compound & space group & functional & result \\
\hline
Ba6Y2Ti4O17 & P63/mmc & r2SCAN & mean Bader basin volume (Ba) 23.7 Å³; mean Bader basin volume (Y) 12.0 Å³; mean Bader basin volume (Ti) 7.5 Å³; mean Bader basin volume (O) 15.1 Å³ \\
FrRbCu2Te2 & Cm & r2SCAN+rVV10 & mean Bader basin volume (Fr) 42.2 Å³; mean Bader basin volume (Rb) 31.4 Å³; mean Bader basin volume (Cu) 18.1 Å³; mean Bader basin volume (Te) 46.2 Å³ \\
SnBiSb$_{2}$ & P4/mmm, tetragonal & r2SCAN+rVV10 & mean Bader basin volume (Sn) 26.8 Å³; mean Bader basin volume (Bi) 29.2 Å³; mean Bader basin volume (Sb) 32.2 Å³ \\
Tl3RuCl7 & Cm & r2SCAN+rVV10 & mean Bader basin volume (Tl) 30.6 Å³; mean Bader basin volume (Ru) 12.7 Å³; mean Bader basin volume (Cl) 28.5 Å³ \\
Mg2Ir3PtGe4 & P-4m2 & r2SCAN & mean Bader basin volume (Mg) 6.7 Å³; mean Bader basin volume (Pt) 21.0 Å³; mean Bader basin volume (Ir) 25.0 Å³; mean Bader basin volume (Ge) 15.2 Å³ \\
NbMo$_{2}$Fe$_{9}$ & R$\bar{3}$m, rhombohedral & r2SCAN & mean Bader basin volume (Nb) 15.4 Å³; mean Bader basin volume (Mo) 15.9 Å³; mean Bader basin volume (Fe) 12.1 Å³ \\
YRhAu$_{2}$ & P4/mmm, tetragonal & r2SCAN & mean Bader basin volume (Y) 13.0 Å³; mean Bader basin volume (Rh) 18.6 Å³; mean Bader basin volume (Au) 20.4 Å³ \\
MnGaSn & I4/mmm, tetragonal & r2SCAN & mean Bader basin volume (Mn) 13.4 Å³; mean Bader basin volume (Ga) 18.5 Å³; mean Bader basin volume (Sn) 24.8 Å³ \\
La$_{2}$MgAl$_{3}$ & R$\bar{3}$m, rhombohedral & r2SCAN & mean Bader basin volume (La) 25.1 Å³; mean Bader basin volume (Mg) 7.8 Å³; mean Bader basin volume (Al) 27.7 Å³ \\
Ca$_{2}$Si$_{8}$PoO$_{20}$ & I422, tetragonal & r2SCAN & mean Bader basin volume (Ca) 11.7 Å³; mean Bader basin volume (Si) 2.8 Å³; mean Bader basin volume (Po) 14.0 Å³; mean Bader basin volume (O) 16.9 Å³ \\
Ru$_{2}$TaSn & I4/mmm, tetragonal & r2SCAN & mean Bader basin volume (Ru) 17.6 Å³; mean Bader basin volume (Ta) 13.4 Å³; mean Bader basin volume (Sn) 15.7 Å³ \\
Fe2BP3O12 & P63/m & r2SCAN+U & mean Bader basin volume (Fe) 7.6 Å³; mean Bader basin volume (B) 1.6 Å³; mean Bader basin volume (P) 2.7 Å³; mean Bader basin volume (O) 15.2 Å³ \\
Nb12In3Al & Pmmm & r2SCAN & mean Bader basin volume (Nb) 18.1 Å³; mean Bader basin volume (In) 20.8 Å³; mean Bader basin volume (Al) 14.7 Å³ \\
LiBaPu$_{2}$N$_{4}$ & Cmcm, orthorhombic & r2SCAN & mean Bader basin volume (Li) 2.7 Å³; mean Bader basin volume (Ba) 23.6 Å³; mean Bader basin volume (Pu) 16.9 Å³; mean Bader basin volume (N) 14.8 Å³ \\
Ba2Ga3Al5 & Ibam & r2SCAN & mean Bader basin volume (Ba) 26.2 Å³; mean Bader basin volume (Ga) 28.6 Å³; mean Bader basin volume (Al) 18.1 Å³ \\
Sc$_{2}$MoB$_{6}$ & P6/mmm, hexagonal & r2SCAN & mean Bader basin volume (Sc) 8.8 Å³; mean Bader basin volume (Mo) 13.1 Å³; mean Bader basin volume (B) 8.9 Å³ \\